First-principles data

Formula  System  Theory  Remark  Result
amorphous In-Ga-Zn oxide (In:Ga:Zn = 3:1:2)  O atom (bonded to 3 In and 1 Zn at 1.96 to 2.27 Å), defect-free, quenched sample 1  r²SCAN with semicore states  such values missed their lab check; a learned potential made the glass  quadrupole coupling C_Q of ¹⁷O -1.20 MHz
amorphous InGaZnO4 (cooled at 270 K/ps)  O atom (bonded to 1 In, 1 Ga and 1 Zn at 1.87 to 2.07 Å), defect-free, quenched sample 4  r²SCAN  such values missed their lab check; a learned potential made the glass  quadrupole coupling C_Q of ¹⁷O 5.59 MHz; field-gradient asymmetry η 0.17
amorphous indium gallium zinc oxide with an atomic ratio of In:Ga:Zn = 2:2:1  O atom (bonded to 1 In and 2 Ga; 3.27 Å from the defect) at interstitial H (charge -1; as H on metal; nearest metals Ga at 1.6 Å, In at 1.9 Å, Ga at 2.7 Å, Zn at 3.1 Å and Ga at 3.2 Å)  r²SCAN  such values missed their lab check; a learned potential made the glass; usually not the lowest form at this charge; the sign means little, as η is near 1  quadrupole coupling C_Q of ¹⁷O 4.55 MHz; field-gradient asymmetry η 0.96
amorphous indium gallium zinc oxide with an atomic ratio of In:Ga:Zn = 1:1:2  O atom (bonded to 1 In and 2 Zn; 2.87 Å from the defect) at an O vacancy (charge 0; the missing O was bonded to 2 In and 2 Zn; nearest metals Zn at 1.7 Å, In at 1.8 Å, In at 2.5 Å, Zn at 2.6 Å and Zn at 3.5 Å)  HSE06 on r²SCAN geometries  such values missed their lab check; a learned potential made the glass  quadrupole coupling C_Q of ¹⁷O 5.03 MHz